Simulation summary

Within optB86b-vdW on r²SCAN geometries, vacancy-assisted Ni migration in tungsten disilicide (WSi<sub>2</sub>) [I4/mmm] (substituting for Si, as a complex with a vacant Si site) (remark: not checked against measurements; a lower, disordered structure isn't counted; activation energies built on it missed their lab check) is found to have a migration barrier (within the (001) plane) of 0.50 eV, a upper bound on the migration barrier (in all three dimensions) of 2.17 eV and a top of the highest hop in which the guest moves (above the lowest guest-vacancy pair) of 0.50 eV. the anatase polymorph of TiO<sub>2</sub> (epitaxial (001) film at -2% misfit strain, I41/amd symmetry, axes referred to the undistorted anatase cell, a ≤ b) was studied in DFT-LDA (remark: the same calculation in PBEsol on the r2SCAN+rVV10 structure missed its lab check), where its optical permittivity along a equals 6.82, its optical permittivity along b equals 6.82 and its optical permittivity along c equals 6.15. one Cl atom replacing one O atom in amorphous In-Ga-Zn oxide (In:Ga:Zn atomic ratio 1:4:1) (O site, pre-defect bonds to Ga of 1.83/1.92/2.15 Å, E<sub>F</sub> = E<sub>C</sub>, vs. ½Cl<sub>2</sub> and ½O<sub>2</sub>) was studied in r2SCAN meta-GGA (remark: a learned potential made the glass; not checked against measurements; one site in one model; in a larger cell the conduction band may take its electrons; includes a lasting rearrangement of the glass), where its formation energy (charge -1) equals 3.38 eV. An O atom (bonded to 1 Ga and 3 Zn; 2.93 Å from the defect) at an O vacancy (charge 0; the missing O was bonded to 2 Ga and 1 Zn; nearest metals Zn at 1.6 Å, Ga at 1.8 Å, Ga at 1.8 Å, Zn at 3.2 Å and In at 3.4 Å) in amorphous InGaZnO<sub>4</sub> cooled from the melt at 270 K/ps was studied in HSE06 on r²SCAN geometries (remark: such values missed their lab check; a learned potential made the glass; the sign means little, as η is near 1), where its quadrupole coupling C_Q of ¹⁷O equals 2.39 MHz. The reaction O-Hf(NEtMe)3* + MeNH2 → O-Hf(NHMe)(NEtMe)2* + HNEtMe (co-reactant's ligand exchange; following O-H* + Hf(NEtMe)4 → O-Hf(NEtMe)3* + HNEtMe; the grafted Hf is bonded to one O and one OH of the surface) on alpha-cristobalite SiO<sub>2</sub> (101) surface, single silanol coverage 4.9 /nm² (1.63 nm² surface cell) was studied in transition-state theory on RPBE//r²SCAN+rVV10 (remark: r2SCAN+rVV10 missed its lab check on barriers; a barrierless path may exist; a lower path may exist), where its log10 of the rate constant of crossing the barrier in s⁻¹ (from the adsorbed state, 100 °C) equals 0.9, its log10 of the rate constant of crossing the barrier in s⁻¹ (from the adsorbed state, 200 °C) equals 3.5, its log10 of the rate constant of crossing the barrier in s⁻¹ (from the adsorbed state, 300 °C) equals 5.1 and its log10 of the rate constant of crossing the barrier in s⁻¹ (from the adsorbed state, 400 °C) equals 6.3. Within DD-r²SCAN, In on Sn's site in rutile SnO2 [P42/mnm] (in its lowest form at each charge) (remark: the supercell may bias an open shell's anisotropy; not checked against measurements) is found to have a slope of the formation energy with tensile biaxial strain in the (001) plane (charge +1, Fermi level at the valence band top) of -105 meV/% and a slope of the formation energy with tensile strain under uniaxial stress along [100] (charge +1, Fermi level at the valence band top) of -21 meV/%. a bilayer of PtSSe (S-Pt-Se from the bottom) on H-MoTe2 with its upper layer shifted 1/6 of the cell's long diagonal from AbA AcB stacking (sites lettered from the bottom, anions in capitals, strained to a common lattice, AbA BaC is at 1/3) was studied in r²SCAN+rVV10 (remark: not checked against measurements), where its energy relative to AbA BaC stacking equals 60.20 meV per unit cell, its interlayer spacing between the facing atomic planes equals 3.628 Å and its electrostatic potential step (vacuum above minus below) equals 505.4 mV. NHN* dissociation to NH* + N* at the (111) surface of iridium was studied in harmonic transition-state theory on rev-vdW-DF2 (remark: this method missed its lab check on barriers), where its log10 of the forward rate constant in s⁻¹ (200 °C) equals 0.9, its log10 of the forward rate constant in s⁻¹ (300 °C) equals 3.0, its log10 of the forward rate constant in s⁻¹ (400 °C) equals 4.5 and its log10 of the backward rate constant in s⁻¹ (300 °C, per site at unit coverages) equals -7.8. AlN [P63mc] (wurtzite structure, in shear on (10-10) along [0001], other stresses relaxed) was studied in r2SCAN meta-GGA (remark: past the first instability in r2SCAN), where its stiffness of the softest long-wavelength acoustic wave (at 28% shear strain) equals -4.4 GPa. Within r²SCAN+rVV10, a polar o-phase (Pca21) HfO<sub>2</sub> (101) film with 8 layers of metal ions and vacuum on both sides (polar axis c, with 1 × (O²⁻ added on the positive face and O²⁻ taken off on the negative face) per 36 Å² cell) (remark: not checked against measurements) is found to have a polar displacement in the film's middle as a share of the bulk's (along the bulk's direction) of 185 %, a polar displacement of the cations relative to the anions in the film's middle (in-plane magnitude) of 0.341 Å and a polar displacement of the cations relative to the anions in the film's middle (toward the positive face) of 0.408 Å. gaseous CH2SiH3 (name: silylmethyl radical) was studied in ωB97M-V//ωB97X-D3(BJ), where its adiabatic electron affinity equals 1.02 eV. The etch step *Ga + *OH + HBr(g) → *Ga-Br + H2O(g) (HBr turning OH into H2O) on GaAs(110), with one OH on each top Ga and one H on each top As (1.35 nm² surface cell) was studied in r²SCAN+rVV10 (remark: not checked against measurements; a higher saddle may lie on the way; the saddle covers only a later part of the step; the saddle covers only part of the step; the surface is metastable, as it has a lower form), where its reverse barrier (from the adsorbed products) equals 0.50 eV. substitutional Cl at a top-layer Si site of the Si/Ti-terminated Ti<sub>5</sub>Si<sub>3</sub>(0001) surface was studied in r²SCAN+rVV10 on rescaled rev-vdW-DF2 geometries (remark: the same calculation in rev-vdW-DF2 missed its lab check on pure metals; the slab may have a lower magnetic state; metastable, as the impurity lies lower away from the site), where its substitution energy (Cl taken from gaseous HCl minus ½ H2, Si returned to solid Si) equals -0.53 eV and its segregation energy (from the like site 5.1 Å deep, negative if this site is favored) equals -2.77 eV. Within r2SCAN meta-GGA, the Frank partial of interstitial type in Ge [Fd-3m] (Burgers vector 1/3⟨111⟩, line along ⟨110⟩, fault plane (111), core structure: 5/7 ring, with every atom fourfold, dipole array with cores 20 Å apart) (remark: not checked against measurements) is found to have a lowest change in an atom's Voronoi volume from the bulk (at the core) of -11.7 % and a highest change in an atom's Voronoi volume from the bulk (at the core) of 11.3 %. Within r2SCAN meta-GGA, an O atom (bonded to 3 In and 1 Zn at 1.96 to 2.54 Å) in amorphous In-Ga-Zn oxide (In:Ga:Zn = 5:1:6) (defect-free, quenched sample 2) (remark: such values missed their lab check; a learned potential made the glass) is found to have a quadrupole coupling C_Q of ¹⁷O of -2.74 MHz and a field-gradient asymmetry η of 0.84. an adatom of Hf on free-standing monolayer 1T-HfSe2 was studied in HSE06 hybrid DFT (remark: depends on the cell's size; not checked against measurements), where its binding energy of the free neutral atom to the sheet (positive if bound) equals 4.15 eV.